DFT results

Q: What does rSCAN give for MnN2Se2 in P-3m1, trigonal (remark: doubtful: it includes the strain energy of another functional's geometry)?
A: The formation enthalpy is -0.39 eV per atom.